Computed values

RuPt4 (R-3m) was studied in HISS, where its calculated Eg equals 0.0 eV. Ni3InSn2 (P6/mmm) (+3% biaxial strain in the (0001) plane) was studied in r2SCAN (remark: without LO-TO splitting), where its highest Γ-point phonon frequency equals 246 cm⁻¹. D022 vanadium trialuminide (I4/mmm, tetragonal) was studied in r2SCAN (remark: without LO-TO splitting), where its highest Γ-point phonon frequency equals 401 cm⁻¹. MoO2 (P42/mnm) (on the lattice of VO2) was studied in r2SCAN, where its mean nearest-neighbour distance equals 1.860 Å and its average Mo-site bond length (6 nearest neighbors) equals 1.924 Å. Within r2SCAN, ordered Hg0.2Zn0.8Te (I-4m2, tetragonal) is found to have a CBM effective mass of 0.09 m_e. Al6Cu2Pt3Rh (I4mm, tetragonal) (biaxially strained by +1% in the (001) plane) was studied in PET-OMat-S (machine-learned potential) (remark: without LO-TO splitting), where its highest Γ-point phonon frequency equals 333 cm⁻¹. K2CuF2Br2 (C2/m) was studied in PBEsol (remark: without LO-TO splitting), where its highest Γ-point phonon frequency equals 518 cm⁻¹. RbKNa2Se2 (P4mm) was studied in PBEsol, where its static εr equals 9. Al2Te5 (Cmc21) was studied in PET-OMAD-S+D3(BJ) (machine-learned potential) (remark: without LO-TO splitting), where its highest Γ-point phonon frequency equals 374 cm⁻¹. Within HSE06+BSE, Cs3F3O3W (R3, rhombohedral) is found to have a ground-state direct-exciton binding energy of 3.040 eV, a lowest dipole-allowed exciton energy of 4.521 eV and a refractive index at 589 nm including excitonic effects of 1.741. Ta2Si (ditantalum silicide) (I4/mcm, tetragonal) (biaxially strained by +1.5% in the (001) plane) was studied in PET-OMAD-S (machine-learned potential), where its lowest zone-centre optic mode frequency (negative when imaginary) equals 95.92 cm⁻¹. Within MS1, AlGa3In2P6 (P3m1, trigonal) is found to have a formation energy from the elements of -0.4 eV/atom. Within HSE12s, FeGa5Hf (P4/mmm, tetragonal) is found to have a lowest zone-centre optic mode frequency (negative when imaginary) of 99.02 cm⁻¹. Al4As3BSb2 (R3m, rhombohedral) was studied in r2SCAN, where its lowest zone-centre optic mode frequency (negative when imaginary) equals 43.68 cm⁻¹. Heusler Rh2CuSn (Fm-3m) was studied in PET-OMAD-S (machine-learned potential), where its formation energy from the elements equals -0.4 eV/atom. Within PET-MAD-S 1.6 (machine-learned potential), Cd3Pd3Zn2 (Immm, orthorhombic) is found to have a cell volume per atom of 16 Å^3/atom. Within PET-OMat-S (machine-learned potential), Ag2LiNbS3Se (Cm, monoclinic) is found to have a K0 of 18 GPa. In2Al4P3As3 (P3m1) was studied in r2SCAN, where its cell volume per atom equals 23 Å^3/atom. La3CuNi (Cmcm) was studied in MACE-MPA-0 (machine-learned potential), where its formation energy from the elements equals -0.1 eV/atom. LaNi2Sb2Sr (P-3m1, trigonal) was studied in r2SCAN, where its mean density of states in a window of roughly ±0.2 eV centred on EF equals 0.517 states/eV per atom. HfZr3B4 (Cm) was studied in optB88-vdW (remark: doubtful: it includes the strain energy of another functional's geometry), where its formation energy from the elements equals -0.7 eV/atom. Within PET-MAD-S 1.6 (machine-learned potential), CuFTeZn (P4/nmm, tetragonal) (remark: without LO-TO splitting) is found to have a highest Γ-point phonon frequency of 305 cm⁻¹. Within r2SCAN+D3(BJ), Na2S3SeSnZn (Cm, monoclinic) (remark: doubtful: it includes the strain energy of another functional's geometry) is found to have a mixing energy relative to Na2ZnSnS4 and Na2ZnSnSe4 in the I-42m structure of 2.205 meV per atom. Al3Ni2Ti (P4/mmm, tetragonal) was studied in r2SCAN, where its formation energy from the elements equals -0.6 eV/atom.